{"compound": "LiSeO3F", "space_group": "P1, No. 1", "method": "r²SCAN", "calculated density [g/cm^3]": 2.38, "signed distance to the hull of all other phases (positive above) [meV/atom]": 76, "E_coh [eV per atom]": 3.59}
{"compound": "SrLu2O4", "space_group": "Fd-3m", "method": "r²SCAN", "calculated density [g/cm^3]": 7.51, "signed distance to the hull of all other phases (positive above) [meV/atom]": 39, "E_coh [eV per atom]": 6.71}
{"compound": "potassium rhodanide (KSCN)", "space_group": "Cm, No. 8", "method": "r²SCAN", "calculated density [g/cm^3]": 1.59, "E_coh [eV per atom]": 4.54, "expt.": "KSCN (Pbcm): density = 1.886 g/cm³ (printed as relative density)"}
{"compound": "silver(I) selenide (Ag2Se)", "space_group": "Fd-3m, No. 227", "method": "r²SCAN", "calculated density [g/cm^3]": 2.68, "signed distance to the hull of all other phases (positive above) [meV/atom]": 256, "E_coh [eV per atom]": 2.63, "expt.": "Ag2Se (P212121): cohesive energy = 2.91 eV per atom (heats of formation); Ag2Se (orthorhombic, P212121): density = 8.2 g/cm³"}
{"compound": "Sr2RhH5", "space_group": "I4mm, No. 107", "method": "PBE", "calculated density [g/cm^3]": 4.21, "signed distance to the hull of all other phases (positive above) [meV/atom]": -15, "E_coh [eV per atom]": 3.10, "expt.": "Sr2RhH5 (fluorite-type metal lattice, Fm-3m): density = 4.2 g/cm³"}
{"compound": "Rb6SnI10", "space_group": "P-31c, No. 163", "method": "r2SCAN+rVV10", "calculated density [g/cm^3]": 4.50, "signed distance to the hull of all other phases (positive above) [meV/atom]": 18, "E_coh [eV per atom]": 2.68}
{"compound": "MgV7O8", "space_group": "C2/m, No. 12", "method": "r²SCAN", "calculated density [g/cm^3]": 5.42, "E_coh [eV per atom]": 5.88}
{"compound": "calcium selenogallate (CaGa2Se4)", "space_group": "I-4, No. 82", "method": "rev-vdW-DF2", "calculated density [g/cm^3]": 4.50, "expt.": "CaGa2Se4 (BaIn2Se4 type, Fddd): density = 4.68 g/cm³ (directly measured density)"}
{"compound": "FeCrO3", "space_group": "P2_1/c, No. 14", "method": "r2SCAN+U", "calculated density [g/cm^3]": 5.21, "signed distance to the hull of all other phases (positive above) [meV/atom]": 12, "expt.": "FeCrO3 (R-3c): density = 5 g/cm³"}
{"compound": "TlUO3Cl", "space_group": "P2_1/m, No. 11", "method": "r²SCAN", "calculated density [g/cm^3]": 6.99, "E_coh [eV per atom]": 5.44}
{"compound": "Cs3W2Br9", "space_group": "R3m, No. 160", "method": "r2SCAN+rVV10", "calculated density [g/cm^3]": 5.44, "signed distance to the hull of all other phases (positive above) [meV/atom]": 22, "E_coh [eV per atom]": 3.56}
{"compound": "α-molybdenum trichloride", "method": "r2SCAN+D4", "calculated density [g/cm^3]": 3.63, "signed distance to the hull of all other phases (positive above) [meV/atom]": -84, "expt.": "density = 3.74 g/cm³ (α)"}
{"compound": "LiNb2Ir2Ga2", "space_group": "P-4m2, No. 115", "method": "r²SCAN", "calculated density [g/cm^3]": 10.65, "E_coh [eV per atom]": 5.52, "density of states at the Fermi energy [per eV per atom]": 0.85}
{"compound": "Mg4Ni2PtO8", "space_group": "I4/mmm, No. 139", "method": "r²SCAN", "calculated density [g/cm^3]": 5.97, "signed distance to the hull of all other phases (positive above) [meV/atom]": 11, "E_coh [eV per atom]": 5.01}
{"compound": "Fe3CoRh4", "space_group": "Im-3m, No. 229", "method": "r²SCAN", "calculated density [g/cm^3]": 9.95, "signed distance to the hull of all other phases (positive above) [meV/atom]": 0, "E_coh [eV per atom]": 5.24, "density of states at the Fermi energy [per eV per atom]": 0.54}
{"compound": "KPt6PbB2", "space_group": "P6/mmm, No. 191", "method": "r²SCAN", "calculated density [g/cm^3]": 15.18, "signed distance to the hull of all other phases (positive above) [meV/atom]": 24, "E_coh [eV per atom]": 5.32, "density of states at the Fermi energy [per eV per atom]": 0.22}
{"compound": "CsC8P", "space_group": "C2/m, No. 12", "method": "r2SCAN+rVV10", "calculated density [g/cm^3]": 2.49, "signed distance to the hull of all other phases (positive above) [meV/atom]": 97, "E_coh [eV per atom]": 6.63}
{"compound": "BeV2O6", "space_group": "Ama2, No. 40", "method": "r2SCAN+U", "calculated density [g/cm^3]": 2.62, "signed distance to the hull of all other phases (positive above) [meV/atom]": 60}
{"compound": "CaCoIr2B2", "space_group": "Cmmm", "method": "r²SCAN", "calculated density [g/cm^3]": 11.27, "signed distance to the hull of all other phases (positive above) [meV/atom]": 118, "E_coh [eV per atom]": 6.10, "density of states at the Fermi energy [per eV per atom]": 0.28}
{"compound": "2H-NbS2", "space_group": "P63/mmc", "method": "optB86b-vdW", "calculated density [g/cm^3]": 4.45, "signed distance to the hull of all other phases (positive above) [meV/atom]": 9, "density of states at the Fermi energy [per eV per atom]": 0.96, "expt.": "density = 4.41 g/cm³ (hexagonal)"}
{"compound": "FeCr3O6", "space_group": "R-3, No. 148", "method": "r2SCAN+U", "calculated density [g/cm^3]": 5.20, "signed distance to the hull of all other phases (positive above) [meV/atom]": 6}
{"compound": "Ti2InN MAX phase", "method": "r²SCAN", "calculated density [g/cm^3]": 6.52, "signed distance to the hull of all other phases (positive above) [meV/atom]": -60, "E_coh [eV per atom]": 5.35, "density of states at the Fermi energy [per eV per atom]": 0.56, "expt.": "density = 6.54 g/cm³ (hexagonal, X-ray density)"}
{"compound": "UTaCN", "space_group": "Pnma", "method": "r²SCAN", "calculated density [g/cm^3]": 14.22, "signed distance to the hull of all other phases (positive above) [meV/atom]": 3, "E_coh [eV per atom]": 7.55, "density of states at the Fermi energy [per eV per atom]": 0.61}
{"compound": "Co3Pt", "space_group": "R-3m, No. 166", "method": "r²SCAN", "calculated density [g/cm^3]": 12.85, "signed distance to the hull of all other phases (positive above) [meV/atom]": 16, "E_coh [eV per atom]": 5.07, "density of states at the Fermi energy [per eV per atom]": 0.64}